Computed values

* ZrMn2CdO6 (R3): DFT-LDA calculated band gap 0.70 eV
* Cu4Ge2SeSTe4 (Cm): r²SCAN calculated band gap 0.00 eV
* CdIr2Sn2 (P-3m1), +3% biaxial strain in the (0001) plane: PBEsol+SOC calculated band gap 0.00 eV
* rocksaline MoMgN2: HSE calculated band gap 1.27 eV
* Al5PAs4 (R3m), fixed Ga5PAs4 cell: HSE calculated band gap 2.05 eV
* HgCd3STe3 (P3m1), uniaxial strain ∥ [11-20]: -1.5%, transverse dimensions constant: r2SCAN+D4+SOC (remark: doubtful: the gap is so narrow that the bands may be crossed or inverted) calculated band gap 0.02 eV
* Mg3Cd2ZnS6 (P3m1): HSE calculated band gap 2.82 eV
* Sr5SSe4 (I4/mmm), at p = 1 GPa: r²SCAN calculated band gap 2.64 eV
* SnPt2Sc (I4/mmm): AM05 calculated band gap 0.00 eV
* ZnMg4Se5 (R3m): HSE calculated band gap 3.02 eV
* Rh2W (Immm): HSE calculated band gap 0.00 eV
* Bi3Ni4In4Sb (P-43m): r²SCAN calculated band gap 0.00 eV
* Co2ZrSr (P4/mmm): GGA-PBEsol calculated band gap 0.00 eV
* Zn3Mg2SSe4 (R3m), (10-10)-plane biaxial strain: -1.6%: HSE calculated band gap 2.65 eV
* CdCu2SiSe3Te (Cm): r²SCAN calculated band gap 0.69 eV
* Zn2Hg4S3Se3 (P3m1): HISS calculated band gap 0.82 eV
* Te2SeSO8 (Cm), (010)-plane biaxial strain: +1%: DD-r2SCANH calculated band gap 5.14 eV
* NiAlRu2 (Pmm2): rSCAN calculated band gap 0.00 eV
* ZnAgPd2 (Fm-3m), at p = 12 GPa: BEEF-vdW calculated band gap 0.00 eV
* Zr2AlN (R-3m), on the lattice of Zr2InN: r²SCAN calculated band gap 0.00 eV
* Ga3AlN4 (I-42m), -4.5% uniaxial strain along [001]: HSE calculated band gap 3.60 eV [measured: Al0.25Ga0.75N (alloy): optical gap 4.2 eV (film, nanostructure, 10 K, approximate absorption edge, waveguide layer in GaN quantum dot heterostructure, photoluminescence excitation)]
* Sr2GeO4 (strontium orthogermanate) (I4/mmm): HSEsol calculated band gap 4.44 eV
* CuNb2 (P2_1/m): OFR2 calculated band gap 0.00 eV
* Mg2OS (Pmmn), +1.6% biaxial (001) strain at constant perpendicular cell length: r²SCAN calculated band gap 3.87 eV
* Ir3Ti2Sr (P4/mmm), fixed LaTi2Ir3 cell: HSE calculated band gap 0.00 eV
* Y2KF7 (Cmmm): r2SCAN+D3(BJ) calculated band gap 7.37 eV
* GaAlMg2As2O2 (Pc): DFT-LDA calculated band gap 1.04 eV
* Cd3Hg3Se5Te (P3m1): B3LYP calculated band gap 0.15 eV
* ZnTaGe2 (P4/mmm): HSE calculated band gap 0.00 eV
* Al3CuLa2 (P3m1): PBEsol+SOC calculated band gap 0.00 eV
* Sr4SeTe2S (Cmmm): HSE calculated band gap 2.70 eV
* Sc3O (P6_3/mcm): DFT-LDA calculated band gap 0.00 eV